Simulation summary

Crystal & Symmetry & Functional & Remark & Result \\
\hline
LiUCl4 & I41/a & r2SCAN+U & - & hole mass (in the ab plane) 32 m_e; hole mass (along c) 22 m_e \\
CsEr6CI12 & R-3 & r2SCAN+rVV10 & - & elastic constant (C15) 0.6 GPa \\
ZrTiCu$_{2}$Sn$_{4}$ & P4mm & r²SCAN & - & interband ε2 (0.5 eV) 46; interband ε2 (0.75 eV) 34; interband ε2 (1 eV) 22; interband ε2 (1.25 eV) 26; interband ε2 (1.5 eV) 30; interband ε2 (2 eV) 27 \\
SrLaGaGe & Amm2 & r²SCAN & - & plasma frequency 1.89 eV; rms Fermi velocity 3.59 ×10⁵ m/s; resistivity times mean free path 51.5 ×10⁻¹⁶ Ω m²; lowest plasma frequency 1.52 eV; highest plasma frequency 2.18 eV; resistivity times mean free path along best axis 41.7 ×10⁻¹⁶ Ω m² \\
Ca3Au3Ga8 & C2/m & r²SCAN & - & interband ε2 (0.5 eV) 71; interband ε2 (0.75 eV) 62; interband ε2 (1 eV) 52; interband ε2 (1.25 eV) 44; interband ε2 (1.5 eV) 38; interband ε2 (2 eV) 23 \\
Hf2MoZn2 & Cmmm & r²SCAN & - & colour CIELAB (L*) 71; colour CIELAB (a*) 1; colour CIELAB (b*) -3; colour CIELAB (C*) 3 \\
Ti$_{4}$VIr$_{3}$ & Pmmm & r²SCAN & - & calculated band gap with spin-orbit coupling 0.00 eV \\
K$_{2}$ThTe$_{3}$O$_{12}$ & Pnma & r2SCAN + spin-orbit coupling & - & valence spin splitting 0.00 meV; valence spin splitting coefficient α 0.00 eV Å; conduction spin splitting 0.00 meV; conduction spin splitting coefficient α 0.00 eV Å \\
Pd$_{2}$AgS & P2$_{1}$/c & r²SCAN & - & field gradient Vzz (Ag) -2.06 ×10²¹ V/m²; field gradient's asymmetry (Ag) 0.39; field gradient Vzz (S) 4.70 ×10²¹ V/m²; field gradient's asymmetry (S) 0.50; quadrupole coupling size (S) 7.89 MHz; highest NQR line (S) 4.11 MHz \\
C$_{16}$H$_{11}$ClO$_{2}$ & P$\bar{1}$ & r2SCAN+rVV10 & - & volume 9.8 Å³ per atom \\
Ag$_{2}$MnSnS$_{4}$ & I$\bar{4}$ & r²SCAN & - & bulk over shear modulus 4.07; longitudinal sound speed 4.09 km/s; transverse sound speed 1.76 km/s; mean sound speed 1.99 km/s; Debye temperature 207 K; minimum lattice thermal conductivity 0.52 W/(m K) \\
Chevrel phase EuMo$_{6}$S$_{8}$ & - & r²SCAN & - & magnetisation 0.25 T; spin polarisation at Fermi level 32 % \\
C$_{7}$H$_{8}$ClNOZn & P2$_{1}$2$_{1}$2$_{1}$ & r2SCAN+rVV10 & - & energy above hull 165 meV/atom; cohesive energy 4.68 eV/atom; density 1.86 g/cm³ \\
Ag(XeF$_{2}$)$_{2}$(PF$_{6}$) & I4/mcm & r2SCAN+rVV10 & - & distance to the next valence band 0.00 eV \\
SmDyBr$_{3}$ & C2/m & HSE06 & 4f levels left out & calculated least direct gap 1.23 eV \\
Y$_{5}$Si$_{3}$ & I4/mcm & r²SCAN & - & magnetisation 0.17 T; spin polarisation at Fermi level 47 % \\